Calculations on Pd3Ni2Co5Fe2 [No. 12] with EAM (force field) yield a shear modulus (Hill average) of 51.97 GPa, a Young's modulus (Hill average) of 140.9 GPa, a highest zone-centre vibration of the computed cell of 275.4 cm⁻¹, an energy of mixing from Fe2Co5Ni5 and Fe2Co5Pd5 in the C2/m structure of 13.12 meV/atom, a Poisson's ratio (Hill average) of 0.355 and a longitudinal speed of sound in a polycrystal of 4.936 km/s.